Calculated properties

[SCAN] Zr6Ti4CuAg (space group No. 139) (remark: doubtful: it includes the strain energy of another functional's geometry): mixing energy relative to Zr3Ti2Ag and Zr3Ti2Cu in the P4/mmm structure = 13.00 meV atom⁻¹